Q: What does r2SCAN+rVV10 shifted to the HSE06 gap give for Bi4HgSeS6 in C2/m?
A: The refractive index at long wavelengths is 3.48, the electronic permittivity is 12.1, the refractive index at 589 nm is 4.47, the birefringence at long wavelengths is 0.399, the birefringence at 589 nm is 1.062 and the onset of direct absorption at 1 per μm is 1.78 eV.

Q: What does r2SCAN+U shifted to the HSE06 gap give for TmNiO3 in P2_1/c (remark: 4f levels left out)?
A: The calculated onset above band gap is 0.18 eV, the onset of direct absorption at 10 per μm is 1.53 eV, the direct absorption at 589 nm is 46 per μm and the efficiency of an ideal solar cell 0.5 μm thick by direct absorption is 27.8 %.